Computed values

| compound | symmetry | system | theory | remark | result |
|---|---|---|---|---|---|
| Hf4N8Zr3 | C2/m | neutral point defect V_N (next to 2 Hf and 3 Zr), 30-atom supercell | PBEsol | - | density of states within about 0.4 eV of the Fermi level 0.236 states/eV per atom |
| CN2Nb3 | Cmc2_1 | neutral point defect N_C, vs. pure elements, 24 atoms/cell | r2SCAN | - | formation energy -1.4 eV |
| NiAg2Zn5 | I4/mmm | (100) surface, 6.0 Å film | r2SCAN | doubtful | density of states within about 0.2 eV of the Fermi level 0.378 states/eV per atom |
| Pt2Se5TeZr | Cm | sheet, 1L nanosheet | r2SCAN+rVV10 | doubtful: it includes the strain energy of another functional's geometry | formation energy -0.6 eV/atom |
| Sc12FeAl3 | P4/mmm | Zr substituting for Sc (site 2 of 5), 1 in 24 | PBEsol | - | substitution energy -0.1 eV |
| CrHf2In | P4/mmm | - | PBEsol | - | density of states within about 0.4 eV of the Fermi level 0.746 states/eV per atom |
| As2BeSi | Pmn2_1 | - | r2SCAN | - | mean electron effective mass 0.33 m_e |
| BiPdYb | F-43m | (110) face, t_film = 7.0 Å | HSE06 | doubtful: it includes the strain energy of another functional's geometry | surface energy 0.8 J/m2 |
| Br2CaClNa | Cmcm | neutral point defect Na_Ca, 30-atom supercell | PBEsol | doubtful: the moment doesn't fit the electron count, so bands are partly filled on this k-mesh | net spin moment of the cell 0.837 μB; largest spin moment on one atom 0.111 μB |
| Bi2Sc6Zn | P-62m | (10-10) face, t_film = 20.2 Å | r2SCAN | - | density of states within about 0.2 eV of the Fermi level 1.309 states/eV per atom |
| HfSb2Sr | R-3m | - | r2SCAN | - | lattice constant a 4.288 Å; lattice constant c 22.67 Å; density 7.033 g/cm³; mean distance to the nearest neighbour 3.034 Å; mean distance from Sr to its 6 nearest neighbours 3.300 Å |
| Cd4HgS3Te2 | Cm | (010) surface, 6.5 Å film | HSE06 | - | ionization energy 6.0 eV |
| H4HfV2 | I4_1/a | - | WC | - | density of states within about 0.4 eV of the Fermi level 0.504 states/eV per atom |
| AgIn4La5 | P4/mmm | (110) face, t_film = 5.2 Å | HSE06 | - | work function 2.8 eV |
| Hf4N4V | I4/m | (110) face, t_film = 4.9 Å | PBEsol | - | work function 3.1 eV |
| WC-type TeZr | - | point defect Sr_Zr, 1 in every 18 substituted | r2SCAN | - | substitution energy 0.4 eV |